Calculated properties

The B_Ga–S_N complex in wurtzite gallium(III) nitride [P6_3mc, No. 186] (charge +1, atom: B with 3 N at 1.59 to 1.60 Å and 1 S at 2.08 Å, part of the defect) was studied in HSE06 ΔSCF on r2SCAN geometries (remark: such values missed their lab check, which had only other elements), where its core-level B 1s binding-energy shift (relative to B on Ga's site at charge 0) equals 0.53 eV.